Formula	Functional	Remark	Total thermal conductivity at 300 K [W/(m K)]	Electronic thermal conductivity at 300 K [W/(m K)]	Vibrational thermal conductivity at 300 K [W/(m K)]
amorphous Al<sub>12</sub>B<sub>26</sub>Mo<sub>44</sub>Zn<sub>18</sub>	r2SCAN meta-GGA	a learned potential made the glass; this method failed its lab check	4.56	3.93	0.62
amorphous Ni<sub>51</sub>P<sub>11</sub>Ta<sub>24</sub>Zr<sub>14</sub>	r2SCAN meta-GGA	a learned potential made the glass; this method failed its lab check	4.38	3.84	0.54
amorphous Ti69Al25B6	r2SCAN meta-GGA	a learned potential made the glass; some cells are partly ordered; this method failed its lab check	4.30	3.47	0.83
amorphous Cu<sub>23</sub>W<sub>77</sub>	r2SCAN meta-GGA	a learned potential made the glass; some cells are partly ordered; this method failed its lab check	5.53	4.94	0.59
amorphous Zr65Cu35	r2SCAN meta-GGA	a learned potential made the glass; this method failed its lab check	5.28	4.65	0.63
amorphous Al<sub>12</sub>W<sub>51</sub>Y<sub>20</sub>Zr<sub>17</sub>	r2SCAN meta-GGA	a learned potential made the glass; this method failed its lab check	4.50	4.06	0.43
amorphous Cu<sub>21</sub>Mg<sub>23</sub>N<sub>28</sub>Ti<sub>28</sub>	r2SCAN meta-GGA	a learned potential made the glass; the alloy has partly unmixed; some cells are partly ordered; this method failed its lab check	3.54	2.94	0.60
amorphous Mo<sub>72</sub>Ta<sub>12</sub>Ti<sub>16</sub>	r2SCAN meta-GGA	a learned potential made the glass; some cells are partly ordered; this method failed its lab check	6.93	6.25	0.68
amorphous B<sub>40</sub>Mo<sub>54</sub>W<sub>6</sub>	r2SCAN meta-GGA	a learned potential made the glass; this method failed its lab check	5.38	4.75	0.64
amorphous Ti<sub>53</sub>Zr<sub>47</sub>	r2SCAN meta-GGA	a learned potential made the glass; some cells are partly ordered; this method failed its lab check	5.15	4.48	0.67
amorphous Ca<sub>0.6</sub>Al<sub>0.4</sub>	r2SCAN meta-GGA	a learned potential made the glass; this method failed its lab check	3.58	3.16	0.42
amorphous Ta56Au35Ti9	r2SCAN meta-GGA	a learned potential made the glass; some cells are partly ordered; this method failed its lab check	4.68	4.25	0.43
amorphous W50B40Ta10	r2SCAN meta-GGA	a learned potential made the glass; this method failed its lab check	4.73	4.22	0.51
amorphous B<sub>38</sub>Zr<sub>62</sub>	r2SCAN meta-GGA	a learned potential made the glass; this method failed its lab check	4.14	3.59	0.55
amorphous Au<sub>1.5</sub>Cu<sub>28.5</sub>Mg<sub>70</sub>	r2SCAN meta-GGA	a learned potential made the glass; this method failed its lab check	11.6	11.0	0.59
amorphous Ti<sub>22</sub>W<sub>78</sub>	r2SCAN meta-GGA	a learned potential made the glass; some cells are partly ordered; this method failed its lab check	5.52	5.01	0.51